rhombohedral germanium monotelluride, temperature: 300 by r2SCAN+rVV10 => κ<sub>L</sub> along the highest-κ direction at 300 K (r2SCAN, BTE) 4.57 W m⁻¹ K⁻¹, isotopically pure average lattice thermal conductivity at 300 K (r2SCAN, BTE) 4.05 W m⁻¹ K⁻¹, Γ<sub>4ph</sub>/Γ<sub>total</sub> of heat-carrying phonons at 300 K (r2SCAN, BTE) 15.1 %, κ-weighted median phonon MFP (r2SCAN, BTE, 300 K) 13.6 nm, BTE-calculated LTC along the a axis at 300 K using r2SCAN 4.57 W m⁻¹ K⁻¹, κ<sub>lat</sub>,b (300 K, BTE, r2SCAN) 4.57 W m⁻¹ K⁻¹; vs experiment: thermal conductivity 2.04 W/(m K) (lattice part)
LaBi<sub>3</sub>Ge<sub>3</sub>Se<sub>3</sub>S<sub>9</sub> (#9) by r2SCAN => κ<sub>L</sub> along the highest-κ direction at 300 K (r2SCAN, BTE) 0.41 W m⁻¹ K⁻¹
Be<sub>2</sub>BAsSe<sub>2</sub> (#36), temperature: 300 by r2SCAN => κ<sub>L</sub> along the highest-κ direction at 300 K (r2SCAN, BTE) 74.26 W m⁻¹ K⁻¹, isotopically pure average lattice thermal conductivity at 300 K (r2SCAN, BTE) 105.89 W m⁻¹ K⁻¹, Γ<sub>4ph</sub>/Γ<sub>total</sub> of heat-carrying phonons at 300 K (r2SCAN, BTE) 5.5 %, κ-weighted median phonon MFP (r2SCAN, BTE, 300 K) 161.1 nm, BTE-calculated LTC along the a axis at 300 K using r2SCAN 57.02 W m⁻¹ K⁻¹, κ<sub>lat</sub>,b (300 K, BTE, r2SCAN) 60.50 W m⁻¹ K⁻¹
AuInSnTe<sub>4</sub> (#82), temperature: 300 by r2SCAN => κ<sub>L</sub> along the highest-κ direction at 300 K (r2SCAN, BTE) 0.86 W m⁻¹ K⁻¹, isotopically pure average lattice thermal conductivity at 300 K (r2SCAN, BTE) 0.81 W m⁻¹ K⁻¹, Γ<sub>4ph</sub>/Γ<sub>total</sub> of heat-carrying phonons at 300 K (r2SCAN, BTE) 19.8 %, κ-weighted median phonon MFP (r2SCAN, BTE, 300 K) 45.1 nm, BTE-calculated LTC along the a axis at 300 K using r2SCAN 0.86 W m⁻¹ K⁻¹, κ<sub>lat</sub>,b (300 K, BTE, r2SCAN) 0.86 W m⁻¹ K⁻¹
mercuric sulfide (HgS) (#15), temperature: 300 by r2SCAN+rVV10 => κ<sub>L</sub> along the highest-κ direction at 300 K (r2SCAN, BTE) 2.71 W m⁻¹ K⁻¹, isotopically pure average lattice thermal conductivity at 300 K (r2SCAN, BTE) 1.49 W m⁻¹ K⁻¹, Γ<sub>4ph</sub>/Γ<sub>total</sub> of heat-carrying phonons at 300 K (r2SCAN, BTE) 32.5 %, κ-weighted median phonon MFP (r2SCAN, BTE, 300 K) 5.1 nm, BTE-calculated LTC along the a axis at 300 K using r2SCAN 1.12 W m⁻¹ K⁻¹, κ<sub>lat</sub>,b (300 K, BTE, r2SCAN) 0.98 W m⁻¹ K⁻¹
zircon-type scandium orthophosphate, temperature: 300 by r2SCAN => κ<sub>L</sub> along the highest-κ direction at 300 K (r2SCAN, BTE) 22.13 W m⁻¹ K⁻¹, isotopically pure average lattice thermal conductivity at 300 K (r2SCAN, BTE) 16.89 W m⁻¹ K⁻¹, Γ<sub>4ph</sub>/Γ<sub>total</sub> of heat-carrying phonons at 300 K (r2SCAN, BTE) 7.0 %, κ-weighted median phonon MFP (r2SCAN, BTE, 300 K) 28.4 nm, BTE-calculated LTC along the a axis at 300 K using r2SCAN 14.23 W m⁻¹ K⁻¹, κ<sub>lat</sub>,b (300 K, BTE, r2SCAN) 14.23 W m⁻¹ K⁻¹
La<sub>2</sub>YAlTe<sub>6</sub> (#36), temperature: 300 by r2SCAN+rVV10 => κ<sub>L</sub> along the highest-κ direction at 300 K (r2SCAN, BTE) 1.44 W m⁻¹ K⁻¹, isotopically pure average lattice thermal conductivity at 300 K (r2SCAN, BTE) 1.33 W m⁻¹ K⁻¹, Γ<sub>4ph</sub>/Γ<sub>total</sub> of heat-carrying phonons at 300 K (r2SCAN, BTE) 9.2 %, κ-weighted median phonon MFP (r2SCAN, BTE, 300 K) 34.4 nm, BTE-calculated LTC along the a axis at 300 K using r2SCAN 1.44 W m⁻¹ K⁻¹, κ<sub>lat</sub>,b (300 K, BTE, r2SCAN) 1.14 W m⁻¹ K⁻¹
AgGaSnSiP<sub>4</sub> (#7), temperature: 300, grain: 50 by r2SCAN => κ<sub>L</sub> along the highest-κ direction at 300 K (r2SCAN, BTE) 13.13 W m⁻¹ K⁻¹, isotopically pure average lattice thermal conductivity at 300 K (r2SCAN, BTE) 12.57 W m⁻¹ K⁻¹, Γ<sub>4ph</sub>/Γ<sub>total</sub> of heat-carrying phonons at 300 K (r2SCAN, BTE) 10.4 %, κ-weighted median phonon MFP (r2SCAN, BTE, 300 K) 500.8 nm, BTE-calculated LTC along the a axis at 300 K using r2SCAN 13.12 W m⁻¹ K⁻¹, κ<sub>lat</sub>,b (300 K, BTE, r2SCAN) 11.79 W m⁻¹ K⁻¹